Computed values

Compound; Space group; Functional; Density of states N(E) averaged over approximately EF ± 0.4 eV [states/eV per atom]
Se2SnTa; P-6m2, #187; OFR2; 0.408
Al5Ir4Ta; P4/mmm, #123; MS-B86bl; 0.264